Calculated properties

YbMn2Ge2 (100) surface (space group I4/mmm), 3.9-Å-thick slab / HISS / magnetic moment 1.6 μB per atom
SnGeSi2O8 (space group P2/m), Ga on the Sn site (Ga_Sn), 1 out of 4 / HSE06 (remark: doubtful: it includes the strain energy of another functional's geometry) / substitution energy 1.0 eV
CsPo (11-20) surface (space group P63/mmc), 9.3-Å-thick slab / r2SCAN / surface energy 0.2 J/m²
Ge2Te3 (space group P-31m), sheet, 2 layers / HSE06 / work function 5.2 eV
La3Pt2CuIn3 (10-10) surface (space group P-62m), 6.7-Å-thick slab / HSE06 / computed band gap 0.0 eV
CrPd4 (110) surface (space group I4/m), 8.6-Å-thick slab / HISS (remark: not the ground state) / work function 4.9 eV
PbGe3Te12 (space group I4/mmm) / PET-MAD-S 1.6 (machine-learned potential) / volume 31 Å³ per atom
KFeCl4 (001) surface (space group P21/c), 4.9-Å-thick slab / r2SCAN / electron affinity 5.3 eV
BaSrCl4 (11-20) surface (space group R-3m), 7.5-Å-thick slab / r2SCAN / ionization energy 6.2 eV
Hf3VFe8 (space group R3m), neutral vanadium on the Hf site (next to 12 Fe and 4 Hf), calculated in a cell of 36 atoms / r2SCAN (remark: doubtful) / mean outward shift of the defect site's first shell of neighbours -0.018 Å / largest shift of a host atom 0.053 Å
HgZn5S3Se3 (space group Pmm2), neutral missing Se atom (v_Se) (site 2 of 3), calculated in a cell of 24 atoms / HSE06 / computed widest gap near the Fermi level 1.615 eV / computed gap between filled and empty levels 1.615 eV
SrScAgSeTe2 (space group Cmcm) / PBEsol / transverse speed of sound in a polycrystal 2.087 km/s / elastic Debye temperature 233.1 K